Computed values

| crystal | space group | method | remark | harmonic mean of the directional hole effective masses [mₑ] |
|---|---|---|---|---|
| Cd2HgSeTe2 | No. 156 | DFT (r2SCAN) | - | 0.101 |
| ordered W0.5Mo0.5O3 | No. 6 | DFT (r2SCAN) | doubtful | 1.745 |